First-principles data

LiMgCoPb (space group F-43m) was studied in DFT-r2SCAN, where its N(E) within ~0.2 eV of E_F equals 0.597 states/eV per atom, its mean Fermi velocity ⟨v_F⟩ equals 2.762 10⁵ m/s and its spin polarisation near the Fermi level equals -74.68 %.